Crystal	Theory	Remark	Result
H in Rh with 2500 ppm Ir at 150 °C and +1.5 GPa	PBE with harmonic transition-state theory and trapping	positive pressure is hydrostatic tension	log₁₀ of the effective diffusivity D_eff in m²/s -11.94; common logarithm of the permeability in mol/(m s √Pa) -14.63
H in Ir–50 ppm Ti at 555 °C and −1.5 GPa	PBE with harmonic transition-state theory and trapping	positive pressure is hydrostatic tension	log₁₀ of the effective diffusivity D_eff in m²/s -9.667
H in Cu–8 ppm Ti at 160 °C	PBE with harmonic transition-state theory and trapping	-	log₁₀ of the effective diffusivity D_eff in m²/s -10.49; common logarithm of the permeability in mol/(m s √Pa) -16.17
H in Mo with 50 ppm Ti at 141 °C and −1.5 GPa	PBE with harmonic transition-state theory and trapping	positive pressure is hydrostatic tension	log₁₀ of the effective diffusivity D_eff in m²/s -8.645; common logarithm of the permeability in mol/(m s √Pa) -16.61
H in Rh–10 ppm Pt at 143 °C and +0.8 GPa	PBE with harmonic transition-state theory and trapping	positive pressure is hydrostatic tension	log₁₀ of the effective diffusivity D_eff in m²/s -12.10; common logarithm of the permeability in mol/(m s √Pa) -14.96
H in Rh–100 ppm Pd at 180 °C	PBE with harmonic transition-state theory and trapping	-	log₁₀ of the effective diffusivity D_eff in m²/s -11.70; common logarithm of the permeability in mol/(m s √Pa) -14.54
H dissolved in W with a vacancy fraction of 8 ppm at T = 475 °C	PBE with harmonic transition-state theory and trapping	-	log₁₀ of the effective diffusivity D_eff in m²/s -12.18